crystal, functional, remark, "binding energy (at its deepest site, against the free atom, positive if bound) [eV]", energy relative to the free atom (at the transition state for passing through) [eV], energy relative to an adatom on the pristine sheet (at its deepest site) [eV], energy relative to an adatom on the pristine sheet (at the transition state for passing through) [eV]
Li adatom on a free-standing h-BN monolayer with a 21.8° 5-7 grain boundary with N-N bonds, RPBE on r2SCAN+rVV10 geometries, the same calculation in r2SCAN+rVV10 missed its lab check, 0.99, 1.31, -1.05, 1.25